Relaxed structures from a DFT study of the etch step (*Ge)SiCl3 → *GeCl + SiCl2(g) (SiCl2 leaving) on Ge(111), with one H on each top Ge atom

They can include metastable forms, forms that only their symmetry keeps from distorting, and reference structures, such as a clean host or a free molecule. Many lattices were held, and may come from another functional. Learned potentials proposed many of the starting structures, and made any amorphous part.

A slab (3 Cl, 54 Ge, 17 H and 1 Si atoms), relaxed in r2SCAN+rVV10 with the first 27 atoms held:
75
Lattice="11.9997 0 0 -5.9999 10.3921 0 0 0 27.5" pbc="T T F"
H 0 0 6
H 4 0 6
H 8 0 6
H -2 3.464 6
H 2 3.464 6
H 6 3.464 6
H -4 6.928 6
H 0 6.928 6
H 4 6.928 6
Ge 0 0 7.541
Ge 4 0 7.541
Ge 8 0 7.541
Ge -2 3.464 7.541
Ge 2 3.464 7.541
Ge 6 3.464 7.541
Ge -4 6.928 7.541
Ge 0 6.928 7.541
Ge 4 6.928 7.541
Ge 0 2.309 8.358
Ge 4 2.309 8.358
Ge 8 2.309 8.358
Ge -2 5.773 8.358
Ge 2 5.773 8.358
Ge 6 5.773 8.358
Ge -4 9.237 8.358
Ge 0 9.237 8.358
Ge 4 9.237 8.358
Ge -0.001 2.31 10.79
Ge 3.998 2.315 10.794
Ge 7.998 2.311 10.789
Ge -2 5.774 10.79
Ge 2.003 5.776 10.8
Ge 5.996 5.776 10.801
Ge -4.005 9.235 10.795
Ge 0.004 9.237 10.796
Ge 3.999 9.235 10.8
Ge 2 1.154 11.602
Ge 5.998 1.156 11.601
Ge 9.999 1.156 11.604
Ge 0.001 4.619 11.605
Ge 4 4.622 11.634
Ge 8.001 4.62 11.604
Ge -2 8.084 11.601
Ge 2.004 8.081 11.636
Ge 5.996 8.082 11.636
Ge 2 1.154 14.039
Ge 5.998 1.154 14.038
Ge 9.998 1.161 14.042
Ge -0.002 4.619 14.044
Ge 8.005 4.618 14.041
Ge -1.997 8.087 14.037
Ge 4 4.607 14.091
Ge 1.994 8.088 14.093
Ge 6.009 8.091 14.092
Ge -0.001 0.021 14.844
Ge 4.001 0.001 14.83
Ge 7.999 0.02 14.843
Ge -1.998 3.466 14.836
Ge 1.985 3.453 14.847
Ge 6.02 3.453 14.839
Ge -3.98 6.921 14.838
Ge -0.015 6.921 14.845
Ge 4.003 6.925 14.876
H 0.009 0.069 16.39
H 7.991 0.07 16.389
H 1.947 3.418 16.392
H 6.064 3.417 16.384
H -1.995 3.462 16.385
H -3.928 6.9 16.383
H -0.064 6.91 16.391
H -1.992 10.387 16.38
Si 4.005 6.924 17.269
Cl 3.998 5.024 18.032
Cl 2.366 7.884 18.031
Cl 5.657 7.864 18.031

A slab (3 Cl, 54 Ge, 17 H and 1 Si atoms), relaxed in r2SCAN+rVV10 with the first 27 atoms held:
75
Lattice="11.9997 0 0 -5.9999 10.3921 0 0 0 27.5" pbc="T T F"
H 0 0 6
H 4 0 6
H 8 0 6
H -2 3.464 6
H 2 3.464 6
H 6 3.464 6
H -4 6.928 6
H 0 6.928 6
H 4 6.928 6
Ge 0 0 7.541
Ge 4 0 7.541
Ge 8 0 7.541
Ge -2 3.464 7.541
Ge 2 3.464 7.541
Ge 6 3.464 7.541
Ge -4 6.928 7.541
Ge 0 6.928 7.541
Ge 4 6.928 7.541
Ge 0 2.309 8.358
Ge 4 2.309 8.358
Ge 8 2.309 8.358
Ge -2 5.773 8.358
Ge 2 5.773 8.358
Ge 6 5.773 8.358
Ge -4 9.237 8.358
Ge 0 9.237 8.358
Ge 4 9.237 8.358
Ge 0.002 2.308 10.794
Ge 3.999 2.307 10.795
Ge 8.002 2.315 10.795
Ge -2.002 5.768 10.794
Ge 2.004 5.767 10.797
Ge 6.004 5.773 10.811
Ge -4.001 9.238 10.797
Ge -0.001 9.242 10.775
Ge 4.011 9.238 10.8
Ge 2.001 1.153 11.62
Ge 6.004 1.153 11.595
Ge 10.002 1.157 11.612
Ge 0.001 4.616 11.613
Ge 4.006 4.614 11.635
Ge 8.003 4.618 11.641
Ge -1.993 8.083 11.583
Ge 1.998 8.085 11.579
Ge 6.006 8.08 11.653
Ge 6.004 1.151 14.028
Ge -1.987 8.089 14.01
Ge 1.958 8.109 14.009
Ge 2.01 1.15 14.063
Ge 10.005 1.156 14.054
Ge 0.002 4.616 14.055
Ge 4.012 4.57 14.096
Ge 8.007 4.618 14.094
Ge 6.049 8.1 14.126
Ge 3.971 6.936 14.707
Ge 8.002 0.008 14.831
Ge -0.006 6.927 14.825
Ge -1.982 10.383 14.83
Ge 0.004 0.025 14.876
Ge 6.027 3.433 14.877
Ge -1.989 3.458 14.861
Ge 1.989 3.454 14.865
Ge -3.94 6.927 14.873
H 0.003 0.052 16.423
H 6.022 3.308 16.416
H -1.969 3.446 16.409
H 1.979 3.446 16.412
H -3.779 6.986 16.405
H -0.005 6.959 16.372
H -1.967 10.364 16.378
H 1.992 10.374 16.378
Cl 3.557 7.075 16.956
Si 5.785 6.032 17.536
Cl 6.429 7.668 18.691
Cl 5.015 4.74 19.001
